Computed values

At the optPBE-vdW level, a substitutional nitrogen impurity at the arsenic site in chalcopyrite cadmium germanium arsenide (substituted fraction x = 1/16) shows a theoretical HOMO-LUMO gap of 0.131 eV.
At the HSE06 hybrid DFT level, a neutral vacant bismuth site in LaTl2BiSe4 (P2/m) (32 atoms per supercell) (remark: doubtful: a missing or small moment may come from starting with too little spin, or none) shows a theoretical HOMO-LUMO gap of 0.000 eV, a cell spin magnetic moment of 0.000 Bohr magnetons and a highest spin magnetic moment among all atomic sites of 0.000 Bohr magnetons.
According to DFT (PBEsol), a substitutional gold impurity at the tin site in tin disulfide (SnS2) (Fd-3m) (with 25% gold) has a theoretical HOMO-LUMO gap of 0.000 eV.
At the HSE06 hybrid DFT level, V substituting for Hf in a sheet of Hf3S4Se2 (1 in 12) shows a theoretical HOMO-LUMO gap of 1.140 eV, a cell spin magnetic moment of 1 Bohr magnetons and a highest spin magnetic moment among all atomic sites of 1.055 Bohr magnetons.
At the MS1 level, a neutral In-on-Al antisite in In3AlSb4 (Pm) (32-atom cell) shows a theoretical HOMO-LUMO gap of 0.151 eV.
At the HSE06+D3(BJ) level, a substitutional beryllium impurity at the nitrogen site in AgNCO (P21/m) (substituted fraction x = 1/12) shows a theoretical HOMO-LUMO gap of 1.272 eV, a cell spin magnetic moment of 1 Bohr magnetons and a highest spin magnetic moment among all atomic sites of 0.086 Bohr magnetons.
At the BLYP level, neutral antisite calcium on the strontium sublattice in Sr3Ca3As4P2 (P-62m) (36 atoms per supercell) shows a theoretical HOMO-LUMO gap of 0.197 eV.
According to HSE06 hybrid DFT, a neutral Ga vacancy (next to 1 As and 3 Sb) in InGa4AsSb4 (Cm) (30-atom cell) has a theoretical HOMO-LUMO gap of 0.000 eV.
At the DFT-LDA level, a substitutional gallium impurity at the indium site (next to 3 As and 1 Sb) in InAl2As2Sb (Pm) (substituted fraction x = 1/4) shows a theoretical HOMO-LUMO gap of 0.105 eV.
At the HSE06 hybrid DFT level, a substitutional lanthanum impurity at the barium site (9-fold site) in Ba3Al2Sn3 (P21/m) (substituted fraction x = 1/12) shows a theoretical HOMO-LUMO gap of 0.000 eV.
At the r²SCAN+rVV10 level, a substitutional magnesium impurity at the vanadium site in LiVSe2 (R3m) (substituted fraction x = 1/7) shows a theoretical HOMO-LUMO gap of 0.000 eV.
At the SOGGA level, a substitutional nitrogen impurity at the oxygen site (2-fold site) in SbTaO4 (Pnna) (with 6.25% nitrogen) shows a theoretical HOMO-LUMO gap of 0.308 eV.
At the DFT-LDA level, a neutral vacant tellurium site (next to 1 Mn and 5 Sn) in MnSn4Te5 (I4) (30 atoms per supercell) (remark: not the ground state; doubtful: the moment doesn't fit the electron count, so bands are partly filled on this k-mesh) shows a theoretical HOMO-LUMO gap of 0.000 eV.
According to HSE06 hybrid DFT, Na8SbSe7 (P-6m2) (near configuration) has a theoretical HOMO-LUMO gap of 0.489 eV, a cell spin magnetic moment of 2 Bohr magnetons and a highest spin magnetic moment among all atomic sites of 0.500 Bohr magnetons.
At the r2SCAN meta-GGA level, a substitutional aluminum impurity at the manganese site in orthorhombic Ca3Mn2O7 (Cmc21) (with 25% aluminum) (remark: not the ground state) shows a theoretical HOMO-LUMO gap of 0.000 eV.
According to DD-RSH-CAM, a substitutional indium impurity at the strontium site (site 2 of 2) in alpha-strontium metasilicate (substituted fraction x = 1/6) has a theoretical HOMO-LUMO gap of 3.542 eV, a cell spin magnetic moment of 1 Bohr magnetons and a highest spin magnetic moment among all atomic sites of 0.543 Bohr magnetons.
At the HSE06 hybrid DFT level, a substitutional magnesium impurity at the zinc site in stannite-type copper zinc germanium selenide (substituted fraction x = 1/4) shows a theoretical HOMO-LUMO gap of 0.912 eV.
According to DFT (PBEsol), Hf substituting for Hg in zinc-blende HgSe (F-43m) (1 in 16) has a theoretical HOMO-LUMO gap of 0.000 eV.
According to DFT-LDA, a substitutional arsenic impurity at the tellurium site (site 1 of 7) in ordered WS0.25Te1.75 (P3m1) (substituted fraction x = 1/28) has a theoretical HOMO-LUMO gap of 0.000 eV.
According to DFT (PBEsol), neutral antisite phosphorus on the antimony sublattice (site 6 of 6) in In2Ga2PSb3 (Cm) (48 atoms per supercell) has a theoretical HOMO-LUMO gap of 0.000 eV.
According to r2SCAN meta-GGA, Br substituting for Se (next to 1 Cd and 3 Hg) in Cd2Hg3ZnSe6 (P3m1) (1 in 24) has a theoretical HOMO-LUMO gap of 0.000 eV.
At the r²SCAN+D3(BJ) level, a substitutional cadmium impurity at the indium site (site 2 of 2) in Sc3In2Al3N8 (R3m) (with 25% cadmium) shows a theoretical HOMO-LUMO gap of 0.000 eV.
At the MS-PBEl level, a substitutional lanthanum impurity at the barium site in BaSrGeO4 (P21/m) (with 25% lanthanum) shows a theoretical HOMO-LUMO gap of 0.000 eV.
At the DD-r²SCANH level, Na substituting for Mo in ZnMoO4 (P2/c) (1 in 4) shows a theoretical HOMO-LUMO gap of 0.590 eV, a cell spin magnetic moment of 5 Bohr magnetons and a highest spin magnetic moment among all atomic sites of 1.025 Bohr magnetons.
According to HSE06 hybrid DFT, a neutral vacant arsenic site (site 2 of 4) in In6NPAs4 (Pm) (24 atoms per supercell) has a theoretical HOMO-LUMO gap of 0.000 eV.
According to HSE06 hybrid DFT, a substitutional bismuth impurity at the tin site in CdIn2SnAs4 (I-42m) (substituted fraction x = 1/4) has a theoretical HOMO-LUMO gap of 0.000 eV.
According to DFT (PBEsol), a substitutional aluminum impurity at the indium site (site 1 of 3) in In3Ga3As2Sb4 (P3m1) (substituted fraction x = 1/9) has a theoretical HOMO-LUMO gap of 0.000 eV.
According to DFT (PBEsol), Zn substituting for Cu in LaCuCdAs2 (P3m1) (1 in 6) has a theoretical HOMO-LUMO gap of 0.000 eV.
According to DSH, a substitutional gold impurity at the boron site (site 1 of 2) in boron nitride (BN) (P-6m2) (with 5.56% gold) has a theoretical HOMO-LUMO gap of 3.083 eV, a cell spin magnetic moment of 2 Bohr magnetons and a highest spin magnetic moment among all atomic sites of 0.335 Bohr magnetons.
At the DD-RSH-CAM level, a substitutional arsenic impurity at the oxygen site in defect antifluorite Li6CoO4 (substituted fraction x = 1/16) shows a theoretical HOMO-LUMO gap of 2.437 eV, a cell spin magnetic moment of 13 Bohr magnetons and a highest spin magnetic moment among all atomic sites of 2.732 Bohr magnetons.
At the HSE06 hybrid DFT level, Pb3SnS4 (Pmm2) shows a theoretical HOMO-LUMO gap of 0.124 eV.
At the r2SCAN meta-GGA level, ordered InP0.75Sb0.25 (P1) shows a theoretical HOMO-LUMO gap of 0.036 eV.